Computed values

Mo(NH₂)(OH)(ads) on β-Mo₂N(001) (Mo/N-term.) / rev-vdW-DF2 (remark: the program warned about an electronic state) / r(O–H) within the adsorbate 0.98 angstrom
interstitial silicon just below the iridium (111) surface, Si coverage of 1.7 atoms/nm², most favorable site 2.15 to 4.3 Å beneath the surface / rev-vdW-DF2 (remark: metastable, as a structure with a displaced host atom lies over 1 eV lower) / height h of Si above the top atoms of the bare surface -3.13 angstrom / shortest Si–Ir distance 2.23 angstrom / Bader effective charge of Si 2.05 e
Ga dangling bond (backed by three As) with Si in place of the Ga near the interface of Al2O3 on In0.5Ga0.5As(110), 0.8 Å into the In₀.₅Ga₀.₅As from interface 2, lower (110) face of In₀.₅Ga₀.₅As against Al₂O₃ / hybrid DFT (HSE06) (remark: one site in one model) / net spin polarization N↑ − N↓ in charge state 0 0.00 μB / distance from the Si atom to its nearest bonded neighbor, As, in the 0 charge state 2.442 angstrom / IAO partial charge on Si (charge state 0) 0.02 e
isolated Y⁰–I⁰ atom pair, lowest-energy electronic solution found, interaction potential in units of the bare nucleus–nucleus Coulomb energy / scalar-relativistic r²SCAN (remark: not checked against measurements) / screening function Φ(R = 1.4 Å) 0.00285 / screening function Φ(R = 1.5 Å) 0.00214 / screening function Φ(R = 1.6 Å) 0.00157 / screening function Φ(R = 1.8 Å) 0.000746 / screening function Φ(R = 2 Å) 0.000241 / screening function Φ(R = 2.2 Å) -5.73e-05
the gas-phase ion-pair formation e⁻ + GaH3(PH3) → GaH3⁻ + PH3⁺ + e⁻ / PBE0-D3(BJ)//ωB97X-D3(BJ) (remark: not checked against measurements) / 0 K thermochemical threshold energy 9.91 eV
solution-phase equilibrium C₃H₂O₄²⁻ + [Sr(H₂O)₉]²⁺ ⇌ [Sr(C₃H₂O₄)(H₂O)₆]⁰ + 3 H₂O (solvent: water), ligand, in any protonation state: malonate / ωB97M-V/SMD//B3LYP-D4 with no outer waters (remark: this method missed its lab check; the method's mean absolute error on like measurements is 8.1 log units) / log10 of the association constant at 25 °C 7.1 / ΔrG° at 25 °C -40.3 kJ mol⁻¹
gas-phase dissociative ionization e⁻ + GaMe(NHtBu) → GaMe + NHtBu⁺ (rearranged) + 2 e⁻ / ωB97M-V//ωB97X-D3(BJ) (remark: not checked against measurements) / 0 K thermochemical threshold energy 6.70 eV
short-circuited W(110)/Pca2_1-Hf₀.₅Zr₀.₅O₂(001)/W(110) heterostructure, 8 cation planes thick, ordered alloy, bcc W strained to fit the film, abrupt single-domain model, polarization counted from cubic fluorite, with 1 O added for each outermost cation at its top interface, polarized away from the top interface / PBEsol on r²SCAN+rVV10 geometries (remark: not checked against measurements; includes any change in the interface's reconstruction) / relative formation energy ΔEf (stoichiometric interface as zero, O₂ reservoir at 0 K, uncorrected) -3.80 eV per O added
HfSiO4 (I41/amd), Al on Si's site, charge +1, spin 1, about C2 symmetry, nucleus: O with 1 Al at 1.79 Å and 2 Hf at 2.19 to 2.36 Å, with the most spin, mean of 2 alike / r²SCAN on HSE06 geometries (remark: a lower, rearranged state exists) / ¹⁷O quadrupolar coupling constant CQ -11.1 MHz / local spin population from Voronoi analysis 0.689 electrons
hydroxylated α-Al2O3(0001), with 15.3 bridging OH per nm², band of the O-H stretch of hydrogen-bonded OH bonded to two Al (the lower in wavenumber of 2 such; one mode per cell) at the reacting site after the step O-H* + MoCl5 → O-MoCl4* + HCl, 1.4 nm² cell / rev-vdW-DF2 (remark: the product may have lower forms) / mean bond distance of the stretching bonds 0.986 angstrom
Na/1H-MoSe₂ free-standing monolayer with a four-Se vacancy cluster made of two adjacent empty columns (one Na atom), at its final position after adsorption / r²SCAN+rVV10 / QB(Na) 0.89 e / Hirshfeld atomic spin moment, Na 0.00 μB / total magnetisation 1 μB / minimum Na–Se distance 2.88 angstrom / minimum Na–Mo distance 3.26 angstrom
rearranged form of bare β-Ga2O3(010), after replacing 5.1 O per nm² by S, simulation cell with a 1.37 nm² cross-section parallel to the surface / rev-vdW-DF2//r²SCAN+rVV10 / surface-modification-induced change in vacuum level relative to the electrostatic potential at the slab center 0.02 eV
reactant complex of the gas-phase reaction Hf(MeCp)2(CH3)2 + Si(OH)2(OSiH3)2 → Hf(OSi(OH)(OSiH3)2)(MeCp)(CH3)2 + MeCpH, singlet; second reactant: a molecular model of a geminal silanol; surface modeled: silica; MeCpH: 1-methylcyclopentadiene / ωB97X-D3(BJ) / Hf–C separation for the bond that undergoes scission in the reaction 2.48 angstrom / Mayer bond order for the hafnium–carbon bond that undergoes cleavage in the reaction 1.73 / H–O separation for the bond that undergoes scission in the reaction 0.97 angstrom / Mayer bond order for the hydrogen–oxygen bond that undergoes cleavage in the reaction 0.89 / Hf–O distance (bond formed in the reaction) 4.05 angstrom / Mayer bond order (MBO) of the Hf–O bond created during the reaction 0.00
a free-standing (100) film of 8 cation layers cut from body-centred tetragonal (P42/mnm) ZnO, indexed on a 5.5 × 5.5 × 3.3 Å cell, bare / r²SCAN+rVV10 (remark: not checked against measurements) / avg. cation Bader charge, cation layer no. 1 from surface, avg. of both faces 1.26 e / avg. cation Bader charge, cation layer no. 2 from surface, avg. of both faces 1.27 e / avg. cation Bader charge, cation layer no. 3 from surface, avg. of both faces 1.27 e / avg. cation Bader charge, cation layer no. 4 from surface, avg. of both faces 1.27 e
substitutional C at a lattice site 4.0 Å below the ferromagnetic Co(0001) surface, C displaced from the lattice site after relaxation / rev-vdW-DF2 (remark: this method missed its lab check on pure metals) / substitutional defect formation energy E_f (μ_C from gas-phase CH₄ minus 2 H₂, μ_Co from the ferromagnetic elemental solid) 3.47 eV
diffusion of the interstitial O along the coincidence interface of Al3Sc(111) with O-terminated α-quartz SiO2(0001), surface cell ratio 3:4, misorientation 30°, ε1 = 1.7% and ε2 = 1.7% in SiO₂ / RPBE (remark: the same calculation in r2SCAN missed its lab check; an idealized interface; a lower structure may exist) / energy change on moving the defect from bulk Al₃Sc to the boundary (negative if energetically favourable) -2.30 eV
diamond cubic Si, nitrogen at a substitutional site adjacent to zinc at a substitutional site, charge -1, C3v symmetry, local vibrational mode: the only one, 2-fold degenerate / RPBE at r²SCAN's lattice / harmonic wavenumber for a supercell of 64 lattice sites with single-k-point sampling 599 cm^-1
isolated aluminum adatom on an unsupported phosphorene monolayer / dielectric-dependent range-separated hybrid r²SCAN / highest stable charge state 1 e / most negative stable charge state -1 e
a 2-atom Al cluster on Ti(0001), lowest flat-lying form / DFT-PBEsol (remark: the program warned about an electronic state; the slab's magnetism may be an artefact) / shortest intracluster Al–Al distance 2.81 angstrom / d_min to surface Ti 2.51 angstrom / μ_spin(cluster), Hirshfeld 0.0 μB / cluster/support interaction energy with the isolated cluster kept at its adsorbed geometry (positive for attraction) 6.37 eV
wurtzite AlN, cadmium dopant on an aluminum site, spin magnetic moments of 1 and 0 μB in charge states 0 and -1, respectively / DFT (r2SCAN) / configuration coordinate displacement ΔQ for the 0/-1 transition 1.22 amu^½ Å / largest atomic displacement between the 0 and -1 charge states 0.09 angstrom
reaction Ru(PF3)5(g) + 15/2 CH3OH(g) → Ru(s) + 15/2 CO(g) + 5 PH3(g) + 15 HF(g) / ωB97M-V with measured sublimation enthalpies (remark: this method missed its lab check) / ΔH_298K for the reaction 17.33 eV
hydroxylated α-cristobalite SiO₂(101) (single silanols, 4.9 OH/nm²), band of the antisymmetric N-C stretch of CH3 bonded to N (mixed with the rock of CH3 bonded to N; bend of OH bonded to Si; the lower in wavenumber of 2 such; one mode per cell) at the reacting site after the step O-H* + HfCp(NMe2)3 → O-Hf(C5H5)(NMe2)2* + HNMe2, cell covering 1.6 square nanometres / r²SCAN+rVV10 (remark: the product may have lower forms) / mean bond distance of the stretching bonds 1.462 angstrom / Cartesian IFC between the bonded atoms in the bond direction 19.1 eV/Å² / proportion of the band due to the named motion 33 %
gas-phase reaction ZnCl(hfac) → ZnCl + hfac, hfac: hexafluoroacetylacetonato / PBE0-D3(BJ) / Zn-O internuclear distance to the outgoing ligand in the undissociated reactant 1.933 angstrom / Wiberg-Mayer bond order to the leaving group (total) 0.41 / q_Bader(leaving ligand) in the reactant -0.68 e / unrelaxed electronic dissociation energy 448 kJ mol⁻¹
bare (110) face of InP, Cl atom (bonded to In of the surface) of reacted Cl2 (split into Cl (on In) and Cl (on P)), at a coverage of 0.68/nm² / HSE06 ΔSCF on r²SCAN+rVV10 geometries (remark: its lab check passed, but had no case like this; other products may be lower) / Cl 2p3/2 core-level binding energy (CLBE, from the surface's pre-adsorption vacuum level, aligned to one measured peak) 202.46 eV